Computed values

hydroxylated m-HfO2(-111) with 2.3 terminal and 2.3 bridging OH groups per nm², band of the Hf-O stretch of OH bonded to Hf (mixed with the torsion of OH bonded to Hf; one mode per cell) at the reacting site before the step O-H* + SiMe2(NMe2)2 → O-SiMe2(NMe2)* + HNMe2, 1.3 nm² cell by rev-vdW-DF2 -> mean length of the stretching bonds 2.050 Å
O vacancy in the interfacial region of orthorhombic Hf0.5Zr0.5O2(100) on amorphous SiO2, 3.0 Å into the orthorhombic Hf0.5Zr0.5O2 from interface 1, at a site bonded to 2 Hf + 2 Zr, Fermi level at the VBM of orthorhombic Hf0.5Zr0.5O2, against O2 molecules by HSE06 (remark: one site in one model; a nearby site is lower; a lower state of another sort isn't counted; not checked against measurements) -> formation energy (charge +2) -1.93 eV
NH2/NH-terminated β-Si3N4(0001) (6.0 NH2 nm⁻², 6.0 NH nm⁻²), band of the N-H stretch of weakly hydrogen-bonded NH bonded to Hf and Si (one mode per cell) at the reacting site after the step N-H* + Hf(NMe2)4 → N-Hf(NMe2)3* + HNMe2, 1.5 nm² cell by rev-vdW-DF2 (remark: such values missed their lab check in r2SCAN+rVV10; the product may have lower forms) -> harmonic wavenumber 3415 cm-1
the gas-phase dissociation NClBr2⁺ → NClBr⁺ + Br by ωB97M-V//ωB97X-D3(BJ) (remark: not checked against measurements) -> dissociation energy at 0 K 1.68 eV
pristine Mo(110), Al atom (in AlCl; bonded to Cl, and to 4 Mo of the surface) of reacted AlCl3 (split into AlCl (on Mo) and 2 × Cl (on Mo)), coverage 0.89 per nm² by r²SCAN+rVV10 (remark: other products may be lower) -> bond length Al-Cl 2.10 Å, shortest bond length Al-Mo (to the surface) 2.57 Å, longest bond length Al-Mo (to the surface) 2.99 Å, height above the adsorbate-free surface's top heavy atom 2.1 Å
the 180° domain wall on (10-10) in wurtzite Al0.417In0.583N, the zigzag inversion boundary IDB*, one random arrangement of 216 sites by r²SCAN+rVV10 -> lattice constant a (of a single domain) 3.343 Å, lattice constant c (of a single domain) 5.425 Å
intermediate in the aqueous cleavage of the Si-N bond of SiH(OH)2-NHSiH3 (a cluster model of silicon nitride) by H3PO4, 3 further explicit waters, etchant at 1 mol/L, associative path; at this point: adduct by ωB97M-V/SMD//B3LYP-D4 -> Si-N Wiberg bond order (bond to the leaving group) 0.39, intrinsic atomic orbital charge on the central Si 1.60 e, intrinsic atomic orbital charge on the leaving N -0.94 e
silylated SiO2 (α-cristobalite, (101) face) with 2.4 –OSi(CH₃)₃ and 2.4 residual OH per nm², C atom (in C3H9Si; bonded to 3 H and Si; one of 3 alike) of the adsorbed product of the step O-H* + SiMe3(NMe2) → O-SiMe3* + HNMe2, coverage 0.61 per nm² by r²SCAN on r²SCAN+rVV10 geometries (remark: one of several forms of this termination; the product may have lower forms) -> Bader charge of C (ground state) -0.79 e, Bader charge of C (with the core hole, counting its charge) -1.43 e, adsorbate's gain of Bader electrons with the core hole (which overstates the charge transfer) 0.10, range of the initial-state C 1s shifts over the like atoms (highest less lowest) 0.21 eV
bare Cu(111) surface, HfCl4 adsorbed on a full inhibitor layer of pyrrole (bound by pyrrole → C4H4N* + ½ H2; 4.0 per nm²), 1.48 nm² cell by transition-state theory on optB88-vdW//r²SCAN+rVV10 (remark: not checked against measurements; the inhibitors move aside, over an unknown barrier; with estimated vibrations) -> Arrhenius activation energy of molecular desorption (250 °C) 1.06 eV, log10 of the rate constant of molecular desorption in s⁻¹ (150 °C) 4.2, log10 of the rate constant of molecular desorption in s⁻¹ (250 °C) 6.6, log10 of the rate constant of molecular desorption in s⁻¹ (350 °C) 8.3
the aqueous cleavage of the Ga-P bond of Ga(OH)2(H2O)-PH2 (a cluster model of GaP) by OH⁻, 1 further explicit water, etchant at 1 mol/L, hydrolysis by PBE0-D3(BJ)/SMD//B3LYP-D4 (remark: this method missed its lab check; in ωB97M-V/SMD it lies below a neighboring minimum, so is no barrier from that side; includes the metal's uptake of water; the metal may hold too few waters; with so few waters the separated reactants lie too high, so the etchant seems too reactive) -> Gibbs energy of the second transition state relative to the separated reactants (H transfer, 25 °C) -6.7 kJ/mol
amorphous InGaZnO4 (cooled at 270 K/ps), Ga atom (bonded to 4 O; 3.49 Å from the defect) at an O vacancy (charge 0; the missing O was bonded to 2 In, 1 Ga and 1 Zn; nearest metals Zn at 1.8 Å, In at 1.9 Å, In at 2.7 Å, Ga at 3.3 Å and Ga at 3.5 Å) by r²SCAN (remark: not checked against measurements; a learned potential made the glass; includes a lasting rearrangement of the glass; with the core hole its sign may differ) -> initial-state Ga 1s binding-energy shift (relative to its element's mean in the defect-free film) -0.12 eV, initial-state Ga 1s binding-energy shift (relative to the same atom without the defect) -0.21 eV
a shorted capacitor of polar (Pca21) Hf0.5Zr0.5O2 (001) between Mo(001) electrodes, 8 cation planes thick, ordered alloy, bcc Mo strained to fit the film, abrupt single-domain model, polarization counted from cubic fluorite by PBEsol with a finer k-mesh on r²SCAN+rVV10 geometries (remark: the same calculation in HSE06 missed its lab check; the electrode is strained by up to 5.6%) -> electron barrier (interface that the polarization points away from) 1.25 eV, electron barrier (interface that the polarization points toward) 1.51 eV, hole barrier (interface that the polarization points away from) 2.78 eV, hole barrier (interface that the polarization points toward) 2.52 eV
hexagonal AlN (aluminum nitride) [#186], Tl solute atom at an Al lattice site near the I2 SF on (0001), charge 0 by r²SCAN (remark: not checked against measurements) -> segregation energy (on the site nearest the fault plane, negative if bound) -0.320 eV, change in the fault energy per 1% of sites (estimated for a dilute random solution) -6.7 mJ/m²
a-Ta2O5 with an OH site density of 4.7 sites/nm², bis(acetylacetonato)dioxomolybdenum adsorbed, 1.27 nm² cell by optB88-vdW//r²SCAN+rVV10 (remark: not checked against measurements; one patch of a glass that a learned potential made; the slab has a lower form) -> molecular adsorption energy (negative if bound) -2.09 eV
diamond cubic Si [Fd-3m], vacancy of Si next to a vacancy of Si, charge +1, spin 1/2, about C2h symmetry, nucleus: Si with 4 Si at 2.35 to 2.38 Å, 3.81 Å from the atom with the most spin, mean of 4 alike by DD-PBE0 on HSE06 geometries (remark: the ground state is unsure; not the lowest state that a search found) -> net spin on the atom (in its Voronoi cell) 0.015 electrons
the gas-phase reaction MoCl5 + Si(CH3)(OSiH3)3 → Mo(CH3)Cl4 + SiCl(OSiH3)3, second reactant: a molecular model of a methyl; surface modeled: a low-k organosilicate by transition-state theory with Eckart tunneling on PBE0-D3(BJ)//ωB97X-D3(BJ) (remark: not checked against measurements) -> log10 of the rate constant in cm³ molecule⁻¹ s⁻¹ (100 °C, high-pressure limit) -37.0, log10 of the rate constant in cm³ molecule⁻¹ s⁻¹ (200 °C, high-pressure limit) -32.8, log10 of the rate constant in cm³ molecule⁻¹ s⁻¹ (300 °C, high-pressure limit) -30.0, log10 of the rate constant in cm³ molecule⁻¹ s⁻¹ (400 °C, high-pressure limit) -28.0